Calculated properties

formula; case; theory; remark; result
α-cristobalite SiO2(101) with 4.9 single silanols per nm²; "etch step (*O)3Ti(OH) + HF(g) + H2O(g) → (*O)3TiF + H2O(g) + H2O(g) (HF replacing OH, with H2O as the proton's relay; Ti in place of the reacting Si atom), 1.63 nm² cell"; rev-vdW-DF2//r2SCAN+rVV10; "not checked against measurements; a lower adsorbed state, with the proton already passed, may exist"; pre-reaction coadsorption energy of the two molecules (negative values indicate binding) -1.39 eV
H-terminated Si(111) with one H per top-layer Si atom; etch step (*Si)3SiH + H2O(g) + H2O(g) → (*Si)3Si(OH) + H2(g) + H2O(g) (H2O replacing H, with a second H2O as the proton's relay), 1.15 nm² supercell; ωB97M-V//r2SCAN+rVV10; not checked against measurements; "ΔEco-ads of the two molecules prior to reaction (negative means binding) -0.48 eV; ΔE (separated reactants → separated products) -0.54 eV; reaction energy before product desorption, relative to the separated reactants -0.86 eV; total desorption energy of both gaseous products 0.32 eV"
β-phase Si3N4(0001) with surface group densities of 6.0 nm⁻² (NH2) and 6.0 nm⁻² (NH); "reaction N-SiH3* + NH3 + NH3 → N-SiH2(NH2)* + H2 + NH3 (co-reactant's ligand exchange; following N-H* + SiH3(NiPr2) → N-SiH3* + HNiPr2; the grafted Si is bonded to one NH of the surface), 1.50 nm² supercell"; ωB97M-V//r2SCAN+rVV10 with a CCSD(T) cluster correction; not checked against measurements; "joint adsorption energy of the two molecules in the pre-reaction state, bound if negative -0.67 eV; energy of the separated products relative to the separated reactants -0.49 eV; reaction energy ΔE, separated reactants → adsorbed products (before desorption) -0.89 eV; total desorption energy of the two gaseous products 0.40 eV"
Ge(111) surface with each topmost Ge atom bonded to one H atom; etch step (*Ge)3GeH + H2O(g) + H2O(g) → (*Ge)3Ge(OH) + H2(g) + H2O(g) (H2O replacing H, with a second H2O as the proton's relay), cell area 1.25 nm²; HSE06-D3(BJ)//r2SCAN+rVV10 with a CCSD(T) cluster correction; not checked against measurements; "pre-reaction coadsorption energy of the two molecules (negative values indicate binding) -0.43 eV; ΔE_rxn with reactants and products at infinite separation 0.07 eV; energy of the adsorbed products relative to the separated reactants -0.31 eV; total desorption energy of the two gaseous products 0.37 eV"